Calculated properties

Formula & System & Functional & Remark & Result \\
\hline
a Ge dangling bond (backed by three Ge) near the interface of GeO2 on Ge(001) & 1.5 Å into the Ge from interface 2, total charge 0, reaction: Ge• + H2O → Ge-OH + H & HISS & one path at one site in one model; the released atom ends up bonded, not free; an end point may not be fully relaxed; not checked against measurements & formation energy of the initial state from the neutral dangling bond and gas-phase H$_2$O 0.13 eV \\
Ge dangling bond backed by two Si and one Ge near the interface of SiO$_2$ on relaxed Si$_{0.25}$Ge$_{0.75}$(001) & 1.4 Å into the Si0.25Ge0.75 from interface 1, total charge 0, reaction: Ge• + H2O → Ge-OH + H & RPBE & one path at one site in one model; the released atom ends up bonded, not free; not checked against measurements & formation energy of the initial state from the neutral dangling bond and gas-phase H$_2$O 0.65 eV; E$_{TS}$ relative to neutral DB + H$_2$O(g) 2.00 eV; final-state energy, E$_{FS}$, with the bare neutral dangling bond and H$_2$O in the gas phase as the energy zero 1.20 eV \\